First-principles data

| Formula | Case | Theory | Remark | Result |
|---|---|---|---|---|
| a-TiO₂ with an OH site density of 4.1 sites/nm² | reaction O-H* + Hf(NMe2)4 → O-Hf(NMe2)3* + HNMe2 (Hf(NMe2)4 = tetrakis(dimethylamido)hafnium) at a full inhibitor layer of ethanol (bound by EtOH + OH* → C2H5O* + H2O; 4.1 per nm²), less one molecule per cell,, 1.46 nm² cell | r2SCAN+rVV10 | one patch of a glass that a learned potential made | atoms-in-molecules (AIM) charge of the reacting H atom at the transition state 0.62 e; atoms-in-molecules (AIM) charge of the reacting Hf atom at the transition state 2.52 e; atoms-in-molecules (AIM) charge of the reacting N atom at the transition state -1.25 e |
| amorphous HfO2 with 6.7 OH per nm² | reaction O-H* + Hf(OtBu)4 → O-Hf(OtBu)3* + tBuOH (Hf(OtBu)4 = tetrakis(tert-butoxo)hafnium) at a full inhibitor layer of butanethiol (bound by BuSH + OH* → C4H9S* + H2O; 3.3 per nm²), less one molecule per cell,, 1.19 nm² cell | r2SCAN+rVV10 | an unconfirmed saddle; one patch of a glass that a learned potential made | atoms-in-molecules (AIM) charge of the reacting H atom at the transition state 0.62 e; atoms-in-molecules (AIM) charge of the reacting Hf atom at the transition state 2.68 e |